Calculated properties

a-InGaZnO (In:Ga:Zn = 2:3:1), Ga atom (bonded to 5 O; 3.21 Å from the defect) at an O vacancy holding one H (charge +1; as H on metal; the missing O was bonded to 1 In and 2 Ga; nearest metals Ga at 1.8 Å, In at 1.9 Å, Ga at 2.8 Å, Ga at 3.3 Å and Ga at 3.4 Å) | r2SCAN meta-GGA (remark: not checked against measurements; a learned potential made the glass; without the cell's charged background, about 0.2 eV higher per unit of positive charge; with the core hole its sign may differ) | initial-state contribution to the Ga 1s binding energy shift from the average over Ga atoms in the defect-free film 0.45 eV | initial-state gallium 1s core-electron binding energy minus that of the same atom without the defect 0.12 eV
amorphous Ga-Zn mixed oxide with a molar Ga-to-Zn ratio of 5:1, Ga atom (bonded to 4 O; 2.90 Å from the defect) at interstitial H (charge +1; as a hydroxyl; nearest metals Ga at 2.4 Å, Ga at 2.5 Å, Ga at 2.9 Å, Ga at 3.0 Å and Ga at 3.0 Å) | r2SCAN meta-GGA (remark: not checked against measurements; a learned potential made the glass; without the cell's charged background, about 0.2 eV higher per unit of positive charge; with the core hole its sign may differ) | initial-state contribution to the Ga 1s binding energy shift from the average over Ga atoms in the defect-free film -0.37 eV | initial-state gallium 1s core-electron binding energy minus that of the same atom without the defect -0.10 eV